DFT results

CH3O on the (0001) surface of ruthenium precovered with 2.9 PF3 species per nm², 1.02 nm² cell | rev-vdW-DF2 (remark: this method missed its lab check on clean surfaces) | formation energy taking CH4(g), H2O(g) and H2(g) as reference states: 0.30 eV | coverage-induced change in adsorption energy from the clean surface (positive if weaker): -0.04 eV
reactant complex of the gas-phase oxidative addition CuCp + CH3CH2I → Cu(C2H5)CpI, singlet | r²SCAN-D4//ωB97X-D3(BJ) (remark: not checked against measurements) | enthalpy change from the free reactants at 298 K: -136.6 kJ/mol
C_O point defect close to the interface of amorphous SiO2 on amorphous InGaZnO4, 1.2 Å into the amorphous SiO2 from interface 1 | HSE06 (remark: one site in one model; includes a wider rearrangement of the stack; an unsure charge correction; its depth differs with its charge; this method missed its lab check) | thermodynamic charge-state transition energy (+6/+4) measured from the valence band top of amorphous InGaZnO4: 1.22 eV
W (wolfram) (space group Pm-3n), Cl interstitial migration | r²SCAN + harmonic transition-state theory (remark: not checked against measurements; most of the impurity would be trapped at vacancies, so a measured diffusivity would be lower) | log10 of the diffusion coefficient in m²/s at 100 °C: -19.8 | log10 of the diffusion coefficient in m²/s at 400 °C: -13.6 | log10 of the diffusion coefficient in m²/s at 800 °C: -10.7 | apparent activation energy of the diffusion coefficient at 400 °C: 1.03 eV | base-10 logarithm of the Arrhenius prefactor for diffusion in m²/s at 400 °C: -5.8